## Sc2TiAlN (P4/mmm)
MS2 results
average volume per atom: 16.0 Å³/atom